Simulation summary

We ran rev-vdW-DF2 on Ta(CH₃)NCl₂_ad on N-term. ε-TaN(101̄1) and found that its longest tantalum-chlorine bond length in the adsorbate is 2.75 Å and its Ta-N bond length of the adsorbed species is 1.86 Å.